1. GaB2N2P (P3m1), at 10 GPa: LDA lattice parameter a 2.935 Å, cell length c 7.307 Å, density 4.580 g/cm³, average nearest-neighbour interatomic distance 1.624 Å, minimum first-shell distance around P 1.853 Å, longest P bond length in the first coordination shell 1.853 Å
2. BiScAl2O6 (P21/c), on the lattice of LuScAl2O6: PBE0+D3(BJ) theoretical smallest direct gap 3.830 eV